Crystal; Space group; Theory; Real part of the dielectric function at 633 nm
orthorhombic TaW; Cmmm; r²SCAN; -1.1